{"formula": "Ca3Ge5", "sg": "P-62m", "xc": "r2SCAN", "visible light transmittance of a 10 nm film [%]": 32}